Relaxed structures from a DFT study of a neutral S atom on Si's site in clean Si(001)-2×1, strained by +3.0% in its plane

They can include metastable forms and reference structures, such as a clean host or a free molecule. Learned potentials proposed many of the starting structures, and made any amorphous part.

A slab (H32SSi223), relaxed in r2SCAN+rVV10 with the first 64 atoms held:
256
Lattice="15.836 0 0 0 15.836 0 0 0 30" pbc="T T F"
H 1.154 1.98 6
H 2.805 1.98 6
H 5.113 1.98 6
H 6.764 1.98 6
H 9.072 1.98 6
H 10.723 1.98 6
H 13.031 1.98 6
H 14.682 1.98 6
H 1.154 5.939 6
H 2.805 5.939 6
H 5.113 5.939 6
H 6.764 5.939 6
H 9.072 5.939 6
H 10.723 5.939 6
H 13.031 5.939 6
H 14.682 5.939 6
H 1.154 9.898 6
H 2.805 9.898 6
H 5.113 9.898 6
H 6.764 9.898 6
H 9.072 9.898 6
H 10.723 9.898 6
H 13.031 9.898 6
H 14.682 9.898 6
H 1.154 13.857 6
H 2.805 13.857 6
H 5.113 13.857 6
H 6.764 13.857 6
H 9.072 13.857 6
H 10.723 13.857 6
H 13.031 13.857 6
H 14.682 13.857 6
Si 0 1.98 6.942
Si 3.959 1.98 6.942
Si 7.918 1.98 6.942
Si 11.877 1.98 6.942
Si 0 5.939 6.942
Si 3.959 5.939 6.942
Si 7.918 5.939 6.942
Si 11.877 5.939 6.942
Si 0 9.898 6.942
Si 3.959 9.898 6.942
Si 7.918 9.898 6.942
Si 11.877 9.898 6.942
Si 0 13.857 6.942
Si 3.959 13.857 6.942
Si 7.918 13.857 6.942
Si 11.877 13.857 6.942
Si 0 0 8.273
Si 3.959 0 8.273
Si 7.918 0 8.273
Si 11.877 0 8.273
Si 0 3.959 8.273
Si 3.959 3.959 8.273
Si 7.918 3.959 8.273
Si 11.877 3.959 8.273
Si 0 7.918 8.273
Si 3.959 7.918 8.273
Si 7.918 7.918 8.273
Si 11.877 7.918 8.273
Si 0 11.877 8.273
Si 3.959 11.877 8.273
Si 7.918 11.877 8.273
Si 11.877 11.877 8.273
Si 1.98 0 9.596
Si 5.939 0 9.604
Si 9.898 0 9.596
Si 13.857 0 9.604
Si 1.979 3.958 9.597
Si 5.938 3.959 9.605
Si 9.897 3.958 9.597
Si 13.856 3.958 9.605
Si 1.98 7.918 9.597
Si 5.939 7.918 9.605
Si 9.898 7.918 9.597
Si 13.857 7.918 9.605
Si 1.979 11.878 9.597
Si 5.938 11.877 9.605
Si 9.897 11.878 9.597
Si 13.856 11.878 9.605
Si 1.98 1.978 10.921
Si 5.939 1.979 10.936
Si 9.897 1.979 10.922
Si 13.857 1.978 10.936
Si 1.979 5.938 10.921
Si 5.938 5.938 10.936
Si 9.897 5.938 10.921
Si 13.856 5.938 10.936
Si 1.979 9.898 10.921
Si 5.938 9.898 10.936
Si 9.897 9.898 10.921
Si 13.857 9.898 10.936
Si 1.98 13.858 10.921
Si 5.938 13.857 10.936
Si 9.897 13.857 10.922
Si 13.857 13.858 10.936
Si 0.009 1.977 12.256
Si 3.951 1.978 12.257
Si 7.926 1.978 12.257
Si 11.868 1.979 12.257
Si 0.009 5.937 12.257
Si 3.95 5.938 12.256
Si 7.927 5.938 12.256
Si 11.868 5.938 12.256
Si 0.009 9.898 12.256
Si 3.95 9.899 12.256
Si 7.927 9.898 12.256
Si 11.868 9.899 12.256
Si 0.009 13.859 12.257
Si 3.95 13.858 12.257
Si 7.926 13.858 12.257
Si 11.868 13.858 12.257
Si 0.01 0 13.59
Si 3.946 0 13.588
Si 7.927 0 13.588
Si 11.862 0 13.587
Si 0.015 3.955 13.583
Si 3.95 3.957 13.584
Si 7.933 3.957 13.584
Si 11.868 3.958 13.585
Si 0.009 7.918 13.583
Si 3.943 7.918 13.583
Si 7.926 7.918 13.584
Si 11.862 7.918 13.583
Si 0.015 11.88 13.583
Si 3.95 11.879 13.584
Si 7.933 11.878 13.583
Si 11.868 11.879 13.585
Si 1.979 0 14.946
Si 5.935 0 14.892
Si 9.893 0 14.944
Si 13.852 0 14.889
Si 1.982 3.956 14.939
Si 5.943 3.956 14.884
Si 9.901 3.957 14.939
Si 13.862 3.955 14.885
Si 1.975 7.918 14.939
Si 5.933 7.918 14.883
Si 9.894 7.918 14.938
Si 13.852 7.918 14.883
Si 1.982 11.88 14.939
Si 5.943 11.88 14.883
Si 9.901 11.879 14.939
Si 13.862 11.881 14.884
Si 5.94 1.982 16.208
Si 13.855 1.978 16.207
Si 5.937 5.936 16.196
Si 13.859 5.936 16.195
Si 5.937 9.9 16.197
Si 13.859 9.9 16.196
Si 5.941 13.855 16.207
Si 13.855 13.858 16.206
Si 1.981 1.98 16.287
Si 9.897 1.98 16.285
Si 1.977 5.936 16.277
Si 9.898 5.937 16.277
Si 1.977 9.9 16.277
Si 9.898 9.899 16.276
Si 1.981 13.856 16.287
Si 9.897 13.857 16.284
Si 4.005 1.983 17.577
Si 7.877 1.981 17.577
Si 11.917 1.977 17.576
Si 15.793 1.979 17.573
Si 3.998 5.935 17.562
Si 7.873 5.936 17.562
Si 11.922 5.932 17.56
Si 15.793 5.938 17.567
Si 3.999 9.901 17.562
Si 7.874 9.901 17.562
Si 11.922 9.903 17.56
Si 15.793 9.899 17.567
Si 4.005 13.853 17.577
Si 7.878 13.856 17.577
Si 11.917 13.858 17.576
Si 15.793 13.858 17.573
Si 4.041 0 18.9
Si 7.884 0 18.905
Si 11.947 -0.001 18.908
Si 15.799 0 18.904
Si 3.996 3.966 18.906
Si 7.846 3.966 18.902
Si 11.911 3.959 18.901
Si 15.754 3.961 18.896
Si 4.03 7.918 18.876
Si 7.88 7.918 18.88
Si 11.968 7.918 18.871
Si 15.803 7.918 18.895
Si 3.996 11.87 18.906
Si 7.846 11.871 18.902
Si 11.911 11.876 18.9
Si 15.753 11.876 18.896
Si 2.011 0 20.099
Si 9.919 0 20.117
Si 1.946 3.962 20.098
Si 9.872 3.967 20.111
Si 2.012 7.918 20.092
Si 9.935 7.918 20.054
Si 1.945 11.874 20.098
Si 9.873 11.869 20.111
Si 5.952 7.918 20.321
Si 13.883 7.919 20.341
Si 5.967 0.001 20.356
Si 13.879 0 20.357
Si 5.922 3.968 20.36
Si 13.827 3.965 20.352
Si 5.922 11.868 20.359
Si 13.828 11.872 20.352
Si 1.976 1.981 21.389
Si 9.887 1.986 21.404
Si 1.978 5.942 21.389
Si 9.921 5.965 21.357
Si 1.977 9.894 21.389
Si 9.921 9.87 21.356
Si 9.888 13.85 21.404
Si 1.976 13.855 21.389
Si 5.935 1.985 21.734
Si 13.85 1.984 21.733
Si 13.841 5.949 21.727
Si 5.932 5.97 21.727
Si 5.932 9.867 21.727
Si 13.842 9.888 21.727
Si 5.935 13.851 21.734
Si 13.851 13.852 21.733
Si 8.097 5.932 22.822
Si 8.098 9.904 22.822
Si 3.822 1.885 22.916
Si 11.738 1.903 22.924
Si 0.129 2.078 22.916
Si 8.038 2.104 22.927
Si 0.122 5.846 22.912
Si 3.822 6.047 22.923
Si 11.725 6.068 22.919
Si 3.822 9.791 22.922
Si 11.724 9.769 22.918
Si 0.122 9.99 22.912
Si 8.038 13.731 22.927
Si 0.129 13.755 22.917
Si 11.738 13.934 22.924
Si 3.822 13.952 22.916
Si 1.005 -0.001 23.628
Si 8.897 0 23.642
Si 2.95 3.965 23.629
Si 10.871 3.996 23.593
Si 1.002 7.919 23.632
Si 10.87 11.841 23.592
Si 2.949 11.873 23.629
S 8.613 7.918 23.935
Si 11.117 0.001 24.222
Si 8.652 4.049 24.189
Si 8.651 11.787 24.19
Si 3.228 0.001 24.265
Si 0.726 3.965 24.261
Si 3.224 7.92 24.286
Si 0.724 11.871 24.266
Si 10.996 7.919 24.365

A slab (H32SSi223), relaxed in r2SCAN+rVV10 with the first 64 atoms held:
256
Lattice="15.836 0 0 0 15.836 0 0 0 30" pbc="T T F"
H 1.154 1.98 6
H 2.805 1.98 6
H 5.113 1.98 6
H 6.764 1.98 6
H 9.072 1.98 6
H 10.723 1.98 6
H 13.031 1.98 6
H 14.682 1.98 6
H 1.154 5.939 6
H 2.805 5.939 6
H 5.113 5.939 6
H 6.764 5.939 6
H 9.072 5.939 6
H 10.723 5.939 6
H 13.031 5.939 6
H 14.682 5.939 6
H 1.154 9.898 6
H 2.805 9.898 6
H 5.113 9.898 6
H 6.764 9.898 6
H 9.072 9.898 6
H 10.723 9.898 6
H 13.031 9.898 6
H 14.682 9.898 6
H 1.154 13.857 6
H 2.805 13.857 6
H 5.113 13.857 6
H 6.764 13.857 6
H 9.072 13.857 6
H 10.723 13.857 6
H 13.031 13.857 6
H 14.682 13.857 6
Si 0 1.98 6.942
Si 3.959 1.98 6.942
Si 7.918 1.98 6.942
Si 11.877 1.98 6.942
Si 0 5.939 6.942
Si 3.959 5.939 6.942
Si 7.918 5.939 6.942
Si 11.877 5.939 6.942
Si 0 9.898 6.942
Si 3.959 9.898 6.942
Si 7.918 9.898 6.942
Si 11.877 9.898 6.942
Si 0 13.857 6.942
Si 3.959 13.857 6.942
Si 7.918 13.857 6.942
Si 11.877 13.857 6.942
Si 0 0 8.273
Si 3.959 0 8.273
Si 7.918 0 8.273
Si 11.877 0 8.273
Si 0 3.959 8.273
Si 3.959 3.959 8.273
Si 7.918 3.959 8.273
Si 11.877 3.959 8.273
Si 0 7.918 8.273
Si 3.959 7.918 8.273
Si 7.918 7.918 8.273
Si 11.877 7.918 8.273
Si 0 11.877 8.273
Si 3.959 11.877 8.273
Si 7.918 11.877 8.273
Si 11.877 11.877 8.273
Si 1.979 0 9.596
Si 5.938 0 9.604
Si 9.897 0 9.596
Si 13.856 0 9.604
Si 1.98 3.959 9.597
Si 5.939 3.959 9.605
Si 9.898 3.959 9.597
Si 13.857 3.959 9.605
Si 1.979 7.918 9.597
Si 5.939 7.918 9.604
Si 9.897 7.918 9.597
Si 13.856 7.918 9.605
Si 1.98 11.877 9.597
Si 5.939 11.877 9.605
Si 9.898 11.877 9.597
Si 13.857 11.877 9.605
Si 1.98 1.979 10.921
Si 5.939 1.979 10.935
Si 9.898 1.979 10.921
Si 13.856 1.979 10.935
Si 1.979 5.938 10.922
Si 5.939 5.939 10.935
Si 9.898 5.938 10.921
Si 13.856 5.938 10.936
Si 1.979 9.898 10.922
Si 5.939 9.897 10.936
Si 9.898 9.898 10.921
Si 13.856 9.898 10.936
Si 1.979 13.857 10.921
Si 5.939 13.857 10.935
Si 9.898 13.857 10.921
Si 13.856 13.857 10.935
Si 0.008 1.978 12.256
Si 3.951 1.979 12.256
Si 7.927 1.979 12.256
Si 11.868 1.979 12.256
Si 0.008 5.938 12.257
Si 3.951 5.939 12.256
Si 7.927 5.938 12.257
Si 11.868 5.939 12.257
Si 0.008 9.898 12.257
Si 3.951 9.898 12.256
Si 7.927 9.898 12.257
Si 11.868 9.898 12.257
Si 0.008 13.857 12.256
Si 3.951 13.858 12.256
Si 7.927 13.857 12.256
Si 11.868 13.858 12.256
Si 0.013 0 13.586
Si 3.95 0 13.586
Si 7.933 0 13.585
Si 11.868 0 13.586
Si 0.009 3.957 13.585
Si 3.945 3.959 13.583
Si 7.927 3.958 13.585
Si 11.862 3.958 13.584
Si 0.014 7.918 13.585
Si 3.951 7.918 13.585
Si 7.934 7.918 13.584
Si 11.869 7.918 13.585
Si 0.008 11.878 13.584
Si 3.945 11.878 13.583
Si 7.927 11.878 13.585
Si 11.862 11.878 13.583
Si 1.982 0 14.941
Si 5.944 0 14.886
Si 9.9 0 14.941
Si 13.86 0 14.889
Si 1.977 3.958 14.938
Si 5.934 3.957 14.885
Si 9.894 3.957 14.94
Si 13.851 3.956 14.885
Si 1.983 7.918 14.939
Si 5.945 7.918 14.885
Si 9.902 7.918 14.941
Si 13.86 7.918 14.888
Si 1.977 11.878 14.938
Si 5.934 11.879 14.885
Si 9.894 11.879 14.94
Si 13.851 11.88 14.884
Si 5.939 1.979 16.203
Si 13.853 1.979 16.206
Si 5.94 5.937 16.201
Si 13.857 5.934 16.2
Si 5.94 9.899 16.2
Si 13.857 9.902 16.2
Si 5.939 13.858 16.204
Si 13.853 13.856 16.206
Si 1.979 1.98 16.28
Si 9.897 1.978 16.283
Si 1.979 5.937 16.277
Si 9.9 5.936 16.279
Si 1.98 9.899 16.277
Si 9.9 9.9 16.279
Si 1.979 13.855 16.28
Si 9.897 13.857 16.283
Si 4.001 1.976 17.569
Si 7.876 1.976 17.572
Si 11.915 1.975 17.576
Si 15.793 1.982 17.569
Si 4.002 5.937 17.565
Si 7.878 5.934 17.567
Si 11.921 5.93 17.568
Si 15.795 5.936 17.566
Si 4.002 9.898 17.564
Si 7.879 9.903 17.567
Si 11.921 9.905 17.568
Si 15.795 9.901 17.566
Si 4.001 13.859 17.569
Si 7.876 13.86 17.573
Si 11.915 13.86 17.576
Si 15.793 13.854 17.568
Si 3.991 0 18.902
Si 7.842 0 18.906
Si 11.902 -0.001 18.911
Si 15.755 0 18.889
Si 4.039 3.959 18.891
Si 7.885 3.957 18.9
Si 11.946 3.953 18.905
Si 15.8 3.96 18.901
Si 3.99 7.918 18.891
Si 7.852 7.918 18.885
Si 11.928 7.918 18.878
Si 15.76 7.918 18.886
Si 4.039 11.877 18.891
Si 7.885 11.88 18.9
Si 11.946 11.881 18.905
Si 15.8 11.876 18.902
Si 1.942 0 20.095
Si 9.862 0 20.123
Si 9.918 3.93 20.118
Si 2.013 3.958 20.095
Si 1.947 7.919 20.093
Si 9.892 7.918 20.074
Si 2.013 11.878 20.095
Si 9.918 11.906 20.118
Si 13.832 -0.001 20.342
Si 5.968 3.953 20.346
Si 5.917 7.918 20.33
Si 13.835 7.918 20.337
Si 5.968 11.882 20.346
Si 5.909 -0.001 20.354
Si 13.879 3.954 20.355
Si 13.879 11.881 20.355
Si 9.923 5.94 21.335
Si 9.923 9.896 21.336
Si 1.977 1.979 21.387
Si 9.883 1.967 21.425
Si 1.98 5.939 21.383
Si 1.98 9.898 21.384
Si 1.978 13.857 21.387
Si 9.883 13.869 21.424
Si 5.938 1.981 21.736
Si 13.855 1.969 21.728
Si 5.924 5.945 21.71
Si 13.857 5.949 21.721
Si 5.923 9.89 21.71
Si 13.858 9.886 21.722
Si 5.938 13.854 21.736
Si 13.855 13.866 21.728
Si 8.088 5.904 22.795
Si 8.088 9.929 22.795
Si 0.13 1.876 22.915
Si 8.031 1.868 22.947
Si 11.751 2.048 22.921
Si 3.823 2.078 22.913
Si 3.822 5.838 22.92
Si 11.724 5.83 22.881
Si 0.133 6.037 22.913
Si 0.133 9.798 22.915
Si 3.823 9.998 22.921
Si 11.725 10.006 22.881
Si 3.823 13.756 22.916
Si 11.75 13.789 22.921
Si 0.131 13.956 22.915
Si 8.031 13.966 22.947
Si 2.948 -0.001 23.626
Si 10.848 0.001 23.612
Si 8.953 3.904 23.608
Si 1.008 3.956 23.621
Si 2.948 7.918 23.627
Si 11.003 7.918 23.61
Si 1.01 11.877 23.624
Si 8.952 11.929 23.608
S 8.782 7.918 23.921
Si 8.627 -0.001 24.324
Si 11.172 3.949 24.264
Si 3.23 3.955 24.275
Si 0.726 7.917 24.273
Si 3.232 11.879 24.279
Si 11.171 11.888 24.261
Si 0.727 15.834 24.273

A slab (H32SSi223), relaxed in r2SCAN+rVV10 with the first 64 atoms held:
256
Lattice="15.836 0 0 0 15.836 0 0 0 30" pbc="T T F"
H 1.154 1.98 6
H 2.805 1.98 6
H 5.113 1.98 6
H 6.764 1.98 6
H 9.072 1.98 6
H 10.723 1.98 6
H 13.031 1.98 6
H 14.682 1.98 6
H 1.154 5.939 6
H 2.805 5.939 6
H 5.113 5.939 6
H 6.764 5.939 6
H 9.072 5.939 6
H 10.723 5.939 6
H 13.031 5.939 6
H 14.682 5.939 6
H 1.154 9.898 6
H 2.805 9.898 6
H 5.113 9.898 6
H 6.764 9.898 6
H 9.072 9.898 6
H 10.723 9.898 6
H 13.031 9.898 6
H 14.682 9.898 6
H 1.154 13.857 6
H 2.805 13.857 6
H 5.113 13.857 6
H 6.764 13.857 6
H 9.072 13.857 6
H 10.723 13.857 6
H 13.031 13.857 6
H 14.682 13.857 6
Si 0 1.98 6.942
Si 3.959 1.98 6.942
Si 7.918 1.98 6.942
Si 11.877 1.98 6.942
Si 0 5.939 6.942
Si 3.959 5.939 6.942
Si 7.918 5.939 6.942
Si 11.877 5.939 6.942
Si 0 9.898 6.942
Si 3.959 9.898 6.942
Si 7.918 9.898 6.942
Si 11.877 9.898 6.942
Si 0 13.857 6.942
Si 3.959 13.857 6.942
Si 7.918 13.857 6.942
Si 11.877 13.857 6.942
Si 0 0 8.273
Si 3.959 0 8.273
Si 7.918 0 8.273
Si 11.877 0 8.273
Si 0 3.959 8.273
Si 3.959 3.959 8.273
Si 7.918 3.959 8.273
Si 11.877 3.959 8.273
Si 0 7.918 8.273
Si 3.959 7.918 8.273
Si 7.918 7.918 8.273
Si 11.877 7.918 8.273
Si 0 11.877 8.273
Si 3.959 11.877 8.273
Si 7.918 11.877 8.273
Si 11.877 11.877 8.273
Si 1.978 0.001 9.598
Si 5.939 0.001 9.604
Si 9.898 0 9.597
Si 13.856 0.001 9.604
Si 1.979 3.96 9.597
Si 5.939 3.959 9.604
Si 9.898 3.959 9.596
Si 13.856 3.959 9.604
Si 1.979 7.917 9.597
Si 5.939 7.917 9.604
Si 9.897 7.917 9.596
Si 13.856 7.917 9.604
Si 1.979 11.877 9.6
Si 5.939 11.877 9.605
Si 9.898 11.877 9.597
Si 13.857 11.877 9.605
Si 1.978 1.981 10.923
Si 5.94 1.98 10.935
Si 9.899 1.98 10.921
Si 13.855 1.981 10.935
Si 1.978 5.938 10.924
Si 5.94 5.938 10.935
Si 9.898 5.938 10.921
Si 13.855 5.938 10.935
Si 1.978 9.894 10.923
Si 5.94 9.896 10.935
Si 9.899 9.896 10.921
Si 13.855 9.896 10.934
Si 1.977 13.859 10.925
Si 5.94 13.858 10.935
Si 9.899 13.857 10.922
Si 13.856 13.857 10.935
Si 0.005 1.983 12.257
Si 3.951 1.981 12.254
Si 7.929 1.981 12.256
Si 11.869 1.981 12.257
Si 0.005 5.937 12.259
Si 3.952 5.938 12.255
Si 7.928 5.937 12.257
Si 11.868 5.938 12.258
Si 0.005 9.893 12.256
Si 3.952 9.894 12.254
Si 7.929 9.895 12.255
Si 11.869 9.895 12.256
Si 0.004 13.859 12.262
Si 3.952 13.86 12.255
Si 7.929 13.857 12.256
Si 11.87 13.859 12.257
Si 0.006 0.008 13.589
Si 3.952 0.005 13.584
Si 7.937 0.002 13.584
Si 11.869 0.004 13.586
Si 0.002 3.959 13.591
Si 3.946 3.96 13.583
Si 7.93 3.959 13.587
Si 11.861 3.96 13.587
Si 0.008 7.914 13.589
Si 3.954 7.915 13.586
Si 7.937 7.916 13.585
Si 11.869 7.916 13.588
Si 0.006 11.872 13.582
Si 3.944 11.876 13.576
Si 7.93 11.875 13.581
Si 11.864 11.876 13.58
Si 1.981 0.002 14.933
Si 5.947 0.005 14.884
Si 9.905 0.003 14.942
Si 13.852 0.012 14.899
Si 1.976 3.959 14.934
Si 5.937 3.958 14.885
Si 9.896 3.959 14.946
Si 13.845 3.961 14.897
Si 1.982 7.917 14.934
Si 5.95 7.913 14.887
Si 9.904 7.916 14.944
Si 13.855 7.912 14.898
Si 1.976 11.874 14.929
Si 5.934 11.876 14.875
Si 9.898 11.877 14.935
Si 13.851 11.873 14.885
Si 5.948 1.983 16.207
Si 13.836 1.994 16.23
Si 5.951 5.933 16.207
Si 13.842 5.933 16.224
Si 5.942 9.898 16.193
Si 13.854 9.895 16.209
Si 5.936 13.855 16.187
Si 13.858 13.856 16.195
Si 1.975 1.981 16.273
Si 9.902 1.981 16.288
Si 1.978 5.938 16.272
Si 9.903 5.937 16.289
Si 1.982 9.896 16.271
Si 9.905 9.9 16.277
Si 1.975 13.854 16.263
Si 9.902 13.855 16.274
Si 3.994 13.85 17.544
Si 7.874 13.852 17.548
Si 4 1.968 17.556
Si 7.889 1.981 17.579
Si 11.896 1.996 17.617
Si 15.793 1.984 17.569
Si 4.003 5.938 17.556
Si 7.89 5.927 17.582
Si 11.903 5.933 17.608
Si 15.796 5.937 17.567
Si 4.005 9.898 17.558
Si 7.881 9.911 17.556
Si 11.917 9.901 17.581
Si 15.802 9.902 17.563
Si 11.925 13.854 17.561
Si 15.796 13.856 17.557
Si 4.027 3.956 18.871
Si 7.911 3.952 18.928
Si 15.799 3.962 18.899
Si 3.992 7.914 18.886
Si 7.856 7.928 18.874
Si 11.915 7.922 18.916
Si 15.767 7.921 18.884
Si 4.04 11.879 18.879
Si 7.886 11.886 18.887
Si 11.954 11.886 18.901
Si 15.806 11.882 18.89
Si 3.979 15.82 18.877
Si 7.834 15.823 18.879
Si 11.917 15.824 18.898
Si 15.754 15.834 18.883
Si 11.905 3.975 18.985
Si 2.015 3.951 20.088
Si 1.957 7.919 20.094
Si 9.859 8.011 20.107
Si 2.017 11.879 20.084
Si 9.919 11.91 20.095
Si 1.942 15.827 20.087
Si 9.866 15.754 20.068
Si 5.966 3.911 20.306
Si 9.873 3.944 20.28
Si 13.851 7.932 20.339
Si 5.933 7.956 20.317
Si 5.965 11.883 20.326
Si 13.892 11.887 20.344
Si 5.895 15.802 20.314
Si 13.838 15.833 20.342
Si 13.887 3.964 20.359
Si 9.911 1.828 21.388
Si 1.982 1.971 21.376
Si 2.012 5.932 21.371
Si 9.987 6.077 21.393
Si 1.992 9.902 21.38
Si 9.903 9.97 21.389
Si 9.891 13.839 21.412
Si 1.982 13.852 21.385
Si 5.897 5.926 21.594
Si 5.925 1.936 21.676
Si 13.862 1.974 21.72
Si 13.889 5.96 21.707
Si 5.955 9.921 21.716
Si 13.867 9.905 21.713
Si 5.949 13.844 21.721
Si 13.856 13.865 21.724
S 8.081 5.961 22.74
Si 7.998 1.775 22.879
Si 0.14 1.879 22.91
Si 3.835 2.062 22.891
Si 11.758 2.064 22.925
Si 3.864 5.834 22.929
Si 11.806 5.885 22.95
Si 0.166 6.037 22.905
Si 0.143 9.807 22.903
Si 8.06 9.837 22.889
Si 3.845 10.007 22.899
Si 11.757 10.008 22.881
Si 3.836 13.753 22.903
Si 11.75 13.786 22.912
Si 8.044 13.948 22.934
Si 0.132 13.955 22.912
Si 9.089 3.795 22.994
Si 10.885 7.937 23.524
Si 8.956 11.886 23.549
Si 10.845 0.014 23.578
Si 1.034 3.954 23.616
Si 2.982 7.927 23.61
Si 1.018 11.883 23.623
Si 2.956 15.826 23.614
Si 11.072 3.979 24.235
Si 0.764 7.922 24.245
Si 0.737 -0.001 24.264
Si 3.262 3.939 24.262
Si 8.633 7.928 24.278
Si 3.244 11.878 24.263
Si 11.173 11.886 24.284
Si 8.622 15.819 24.356
